MoGeO2 (space group R-3m), -2% uniaxial strain along [11-20] by r²SCAN => volume 12 Å³ per atom
AgCaSi₃ (space group I4mm) by HSE06 => volume 19 Å³ per atom